DFT results

Task: estimate the rev-vdW-DF2 result for SiH2(NHtBu)2 adsorbed on bare Cu(111) (coverage 0.67 × 10¹⁴ cm⁻², molecular state).
Answer: shortest Si-Cu bond length between adsorbate and surface 2.39 angstrom